C9H10HoNO9 (P-1) by r2SCAN+rVV10 → vertical distance between the top and bottom atoms of a layer 14.72 Å, centre-to-centre layer separation in the crystal 9.73 Å, nearest atom-pair distance across the interlayer gap 1.76 Å
MnS5F (P1) by r2SCAN+rVV10 → vertical distance between the top and bottom atoms of a layer 5.30 Å, centre-to-centre layer separation in the crystal 7.65 Å, nearest atom-pair distance across the interlayer gap 3.55 Å
InSnF3 (No. 63) by r2SCAN+rVV10 → vertical distance between the top and bottom atoms of a layer 4.94 Å, centre-to-centre layer separation in the crystal 7.06 Å, nearest atom-pair distance across the interlayer gap 3.67 Å
Sr2CoIr (No. 160) by r2SCAN+rVV10 → vertical distance between the top and bottom atoms of a layer 4.09 Å, relaxation strain of the exfoliated layer 1.2 %, centre-to-centre layer separation in the crystal 8.24 Å, nearest atom-pair distance across the interlayer gap 4.65 Å
NiPd3Se8 (No. 12) by r2SCAN+rVV10 → vertical distance between the top and bottom atoms of a layer 2.72 Å, centre-to-centre layer separation in the crystal 4.91 Å, nearest atom-pair distance across the interlayer gap 3.13 Å
YPSe3S (No. 2) by r2SCAN+rVV10 → vertical distance between the top and bottom atoms of a layer 5.56 Å, centre-to-centre layer separation in the crystal 7.15 Å, nearest atom-pair distance across the interlayer gap 3.65 Å
GeVTe4 (Cmc21) by r2SCAN+rVV10 → vertical distance between the top and bottom atoms of a layer 7.02 Å, centre-to-centre layer separation in the crystal 7.94 Å, nearest atom-pair distance across the interlayer gap 3.69 Å
TiNb2Se6 (No. 12) by r2SCAN+rVV10 → vertical distance between the top and bottom atoms of a layer 3.31 Å, relaxation strain of the exfoliated layer 0.0 %, centre-to-centre layer separation in the crystal 6.20 Å, nearest atom-pair distance across the interlayer gap 3.57 Å